Simulation summary

Task: estimate the ωB97M-V/SMD//B3LYP-D4 result for the intermediate in the aqueous oxidation of the Ge-Si bond of GeH(SiH3)2-SiH3 (a cluster model of SiGe) by H2O2 with HF (3 further explicit waters, etchant at 1 mol/L, its parts already together, multistep oxidation; at this point: with the bond whole).
Answer: Ge-Si Wiberg bond order (bond to the leaving group) 0.95, intrinsic atomic orbital charge on the central Ge -0.13 e and intrinsic atomic orbital charge on the leaving Si 0.54 e

Q: What does ωB97M-V/SMD//B3LYP-D4 give for the third transition state in the aqueous oxidation of the Ge-Si bond of Ge(SiH3)(OH)2-SiH3 (a cluster model of SiGe) by H2O2 with H3O⁺ (3 further explicit waters, etchant at 1 mol/L, its parts already together, multistep oxidation; at this point: 2 Ge-O bonds form, O-O breaks and 2 H transfers)?
A: The Ge-Si Wiberg bond order (bond to the leaving group) is 0.12, the intrinsic atomic orbital charge on the central Ge is 0.53 e, the intrinsic atomic orbital charge on the leaving Si is 0.96 e and the Ge-O Wiberg bond order (forming bond) is 0.37.